Computed values

Calculations on the (1 0 3) surface plane of Sc2MgZn3 in #123 with r2SCAN yield an electron work function of 3.93 eV.
With r2SCAN, we obtain for the (112) surface of SrPd2As2 in I4/mmm an electron work function of 3.89 eV.
With r2SCAN, we obtain for the (1 0 0) surface plane of BaPd2Sb2 in #129 an electron work function of 3.83 eV.
Calculations on the (1 0 3) surface plane of Y2BC2 in #139 with r2SCAN yield an electron work function of 3.53 eV.